## Be2Cd2HgS5 in R3m, #160
DFT-r2SCAN results
minimum optical phonon frequency ω_min at the Γ point (imaginary modes negative): 15.14 cm⁻¹

## PbHg2MgTe4 in I-4, #82
PET-MAD-S 1.6 (machine-learned potential) results
formation energy per atom: -0.42 eV per atom

## ordered ZrS0.5Se0.5Te in P3m1, #156, -1% uniaxial strain parallel to [11-20]
rev-vdW-DF2 results
volume per atom: 27.3 Å^3/atom

## InGaAlAs3 in P3m1, #156
SCAN0 results
theoretical direct band gap: 1.810 eV

## TaPd3 in R-3m
MVS results
theoretical band gap: 0.00 eV

## SrFeCoP2 in I-4m2, #119
PBEsol+U+SOC results
DOS within ~0.2 eV of EF: 0.445 states/eV per atom

## ScY3Ag2 in P4/mmm, on the lattice of LaY3Ag2
WC results
DOS within ~0.2 eV of EF: 1.296 states/eV per atom

## Sc2RuCo in P4/mmm
DFT-HSE06 results
theoretical band gap: 0.00 eV